When a surface W atom (bonded to H and 10 W, and to 2 C of the adsorbate; 0.1 Å above the adsorbate-free surface's top heavy atom) beside intact adsorbed tricarbonyl(1,3-cyclohexadiene)ruthenium on pristine tungsten (110) substrate (adsorbed at a surface density of 0.88 × 10¹⁴ per cm²) is calculated with r²SCAN+rVV10 (remark: partly dissociated, with a bond stretched by over 18%), the bond length W-H is 2.12 Å, the shortest bond length W-W is 2.70 Å, the longest bond length W-W is 3.18 Å, the shortest bond length W-C (to the adsorbate) is 2.38 Å and the longest bond length W-C (to the adsorbate) is 2.65 Å.